{"formula": "surface reaction cyclo[CH(O)CHCH2CH2CHCH](ads) → cyclo[CH(O)CHCH2CHCHCH](ads) + H(ads) on Ir(211)", "xc": "RPBE//rev-vdW-DF2", "remark": "not checked against measurements", "ΔE of reaction with adsorbates at infinite separation [eV]": -0.42}
{"formula": "first transition state in the aqueous cleavage of the Si-Si bond of Si(OH)3-SiH3 (a cluster model of silicon) by HF2⁻", "case": "no further explicit waters, etchant at 1 mol/L, associative path; at this point: Si-F forms", "xc": "B3LYP-D4/C-PCM", "length of the Si–Si bond to the leaving group [Å]": 2.334, "magnitude of the imaginary vibrational frequency [cm⁻¹]": 94, "length of the forming Si–F bond [Å]": 2.117, "∠(incoming group···central atom–leaving group) [deg]": 78}
{"formula": "reaction Ni(CO)4* → Ni(CO)3* + CO* on Al/Ni-terminated NiAl(110) precovered with 4.3 CO per nm²", "case": "in-plane cell area 0.94 nm²", "xc": "harmonic transition-state theory on r2SCAN+rVV10//rev-vdW-DF2", "remark": "the same calculation in rev-vdW-DF2 missed its lab check on clean surfaces' barriers; any barrier to entering the layer is left out; may be too fast, as any rise to the separated fragments isn't counted", "log10 of the reactive sticking probability at 300 °C, assuming no blocking by the layer": -0.5}
{"formula": "Al2O3 in the amorphous state", "case": "reaction Al-O + H2O → Al-OH + H-O of one molecule with one Al-O bond, scission of a representative 1.95 Å bond, with 5 O around the attacked aluminum and 3 Al around the leaving oxygen, whose other bonds lie 98° and 121° from it", "xc": "PBE0-D3(BJ) on r2SCAN+rVV10 geometries", "remark": "barely checked against measurements; a learned potential made the glass; other bonds change too; probably about 0.2 eV too low, to judge by coupled cluster on molecules; the search is unsure in glasses with a metal; includes a lasting rearrangement of the glass", "energy of the transition state with respect to the separated reactants (free molecule and glass) [eV]": 2.02}
{"formula": "ZnO", "case": "V(Zn)-F(O) complex, charge +1, spin 1, about Cs symmetry, nucleus: F with 3 Zn at 2.05 to 2.06 Å, part of the defect, 3.61 Å from the atom with the most spin", "xc": "r2SCAN on HSE06 geometries", "remark": "in a test radical the isotropic part was over 25% off the all-electron value", "¹⁹F isotropic hyperfine interaction A_iso [MHz]": -1.51, "anisotropic ¹⁹F hyperfine constant b (A∥ = a + 2b) [MHz]": 1.30}
{"formula": "gas-phase dissociative electron attachment e⁻ + Hf(NMe2)3(OH) → Hf(NMe2)3⁻ + OH", "xc": "ωB97M-V//ωB97X-D3(BJ)", "remark": "not checked against measurements", "0 K thermochemical threshold energy [eV]": 5.73}
{"formula": "gaseous GaCl2(PH3)", "case": "name: dichloro(phosphine)gallium", "xc": "ωB97X-D3(BJ)", "r(Ga-Cl) (center to ligand) [Å]": 2.194, "gallium–phosphorus distance [Å]": 2.519, "Cl-Ga-Cl bond angle [deg]": 114, "smallest Cl–Ga–P bond angle [deg]": 93, "maximum Cl-Ga-P angle [deg]": 94}
{"formula": "R3m phase of InGaZnO4 with tantalum impurities occupying 6.25% of the indium lattice sites (7.7×10²⁰ per cm³)", "case": "host crystal with unmixed Ga and Zn layers at its undoped r2SCAN lattice constants, regularly spaced neutral dopants, without spin-orbit effects", "xc": "LAK on r2SCAN geometries", "remark": "not checked against measurements", "penetration of the Fermi level into the conduction band of the impurity-free host with as many electrons in a uniform positive background [eV]": 1.390}
{"formula": "B-O bond breaking by aqueous H3PO4 etchant in a B(OH)F-OSi(OH)3 cluster model of BSG (borosilicate glass)", "case": "extra explicit waters: 3, etchant: 1 M, mechanism: associative", "xc": "LC-ωPBE-D3(BJ)/SMD//B3LYP-D4", "remark": "this method missed its lab check; in ωB97M-V/SMD it lies below a neighboring minimum, so is no barrier from that side", "first transition-state Gibbs energy referenced to infinitely separated reactants (boron–oxygen bond formation and 2 hydrogen transfers, 25 °C) [kJ/mol]": 28.6}
{"formula": "Ga2O3 in the amorphous state", "case": "O atom (neighbours Ga at 1.91 Å (which has 5 O), Ga at 1.94 Å (5 O), Ga at 1.96 Å (5 O)), pristine, quenched model 4, 1 eV broadening, energies calibrated against the measured ZnO peak", "xc": "LAK with a full core hole on r2SCAN geometries", "remark": "such values missed their lab check; a learned potential made the glass", "onset energy of the oxygen K-edge NEXAFS spectrum at the 0.25 Mb level [eV]": 532.26, "O K-edge XAS intensity-weighted average energy (IWAE, 528–548 eV) [eV]": 538.96, "O K-edge NEXAFS peak position (1st of 3) [eV]": 534.1, "energy of the 2nd of 3 peaks in the O K-edge XANES [eV]": 539.6, "energy of the 3rd of 3 peaks in the O K-edge XAS spectrum [eV]": 542.6}
{"formula": "methylated amorphous SiO2 with 2.8 × 10¹⁴ Si-CH3/cm² and 1.4 × 10¹⁴ OH/cm² (SiOCH model)", "case": "reaction O-H* + Ru(C6H6)(chd) → O-Ru(chd)(C6H6·H)* (Ru(C6H6)(chd) = (benzene)(1,3-cyclohexadiene)ruthenium), A = 1.45 nm² per cell", "xc": "optB88-vdW//r2SCAN+rVV10", "remark": "r2SCAN+rVV10 missed its lab check on barriers; a higher saddle may lie on the way; a lower path may exist; one patch of a glass that a learned potential made; the slab may have a lower form", "activation barrier from the adsorbed state [eV]": 1.44, "transition-state level, with the zero of energy at the separated reactants [eV]": 0.47}
{"formula": "excess Mo atom in non-crystalline Zr2Al2O7", "case": "q = +5, EF = Eg/2 above the VBM, average of the lowest-energy sites of all cells", "xc": "r2SCAN+rVV10 on r2SCAN geometries", "remark": "not checked against measurements; a learned potential made the glass", "solution energy referenced to bulk Mo [eV]": 2.13, "incorporation energy relative to an isolated Mo atom [eV]": -3.85}